DFT results

Within hybrid DFT (HSE06), an Au atom occupying a Sn lattice site in rutile SnO2 [#136] (lowest-energy configuration for each charge state) (remark: the supercell may bias an open shell's anisotropy; a doubtful electronic state; it may have changed its form; not checked against measurements) is found to have a change in formation energy at +2% biaxial strain in the (001) plane (charge 0) of -65 meV.